DFT results

Q: What does PBE give for Bi substituting for Sn in SnSi7 in R3m (1 in 4)?
A: The cell parameter a is 3.977 angstrom, the cell parameter along the c axis is 39.00 angstrom, the mean distance between the dopant and its 4 nearest neighbours is 2.656 angstrom and the relative change in volume per atom is 0.257 %.

Q: What does r2SCAN give for K substituting for Ba in cubic BaCl2 in Fm-3m (12.5% K)?
A: The cell parameter a is 7.342 angstrom, the mean distance between the dopant and its 8 nearest neighbours is 3.241 angstrom and the relative change in volume per atom is 0.333 %.

Task: estimate the PBEsol result for orthorhombic TiMoSi₂ in Imm2, orthorhombic.
Answer: cell parameter a 3.084 angstrom, b 7.870 angstrom, cell parameter along the c axis 4.736 angstrom, calculated density 5.779 g/cc, ⟨d_NN⟩ 2.564 angstrom and shortest interatomic distance 2.557 angstrom

Task: estimate the r2SCAN result for Pb on the In site in a sheet of ordered In₀.₅Ga₀.₅Se (1 in every 8 substituted).
Answer: cell parameter a 3.913 angstrom, b 10.56 angstrom, thickness between the outermost atoms 3.554 angstrom, mean distance between the dopant and its 4 nearest neighbours 2.874 angstrom and relative change in area per atom 0.656 %

Task: estimate the PBEsol result for tetragonal ordered In₀.₅Ga₀.₅Bi in P4̄m2, tetragonal.
Answer: cell parameter a 4.784 angstrom and cell parameter along the c axis 4.793 angstrom

Q: What does PBE give for Ga on the Si site (10-fold site) in rhombohedral PdCuSi₂Ge₂ in R3m, rhombohedral (1 in every 8 substituted)?
A: The cell parameter a is 4.218 angstrom, the cell parameter along the c axis is 19.88 angstrom, the mean distance between the dopant and its 10 nearest neighbours is 2.785 angstrom and the relative change in volume per atom is 0.421 %.

Task: estimate the PBEsol result for Al on the Zn site in cubic ordered Mg₀.₇₅Zn₀.₂₅O in Pm3̄m, cubic (1 in every 8 substituted).
Answer: cell parameter a 4.234 angstrom, mean distance between the dopant and its 6 nearest neighbours 1.951 angstrom and relative change in volume per atom 0.471 %

Q: What does r2SCAN give for N substituting for O (site 4 of 4) in BaSrTi2O6 in P4mm (16.7% N)?
A: The cell parameter a is 3.970 angstrom, the cell parameter along the c axis is 8.011 angstrom, the mean distance between the dopant and its 2 nearest neighbours is 1.969 angstrom and the relative change in volume per atom is 1.471 %.

Q: What does PBE+D3(BJ) give for monoclinic WMo₃S₄Se₄ in Pm, monoclinic?
A: The cell parameter a is 5.557 angstrom, the b is 3.213 angstrom and the cell parameter along the c axis is 12.50 angstrom.

Task: estimate the PBEsol result for rhombohedral antimony in R3̄m, rhombohedral.
Answer: cell parameter a 4.325 angstrom and cell parameter along the c axis 11.04 angstrom
Measurements on Sb (R-3m) find a = 4.3, c = 11.252 Å (A7, alpha-arsenic type).

Q: What does PBEsol give for monoclinic ordered Sb₂Se₁.₅Te₁.₅ in C2/m, monoclinic?
A: The cell parameter a is 20.00 angstrom, the b is 4.139 angstrom, the cell parameter along the c axis is 7.121 angstrom, the calculated density is 6.264 g/cc, the ⟨d_NN⟩ is 2.872 angstrom and the lattice angle β of the conventional cell is 95.65 °.

Q: What does PBE+D3(BJ) give for Sb on the Ta site in hexagonal TaVS₄ in P6̄m2, hexagonal (1 in every 4 substituted)?
A: The cell parameter a is 3.277 angstrom, the cell parameter along the c axis is 11.78 angstrom, the mean distance between the dopant and its 6 nearest neighbours is 2.597 angstrom and the relative change in volume per atom is 2.651 %.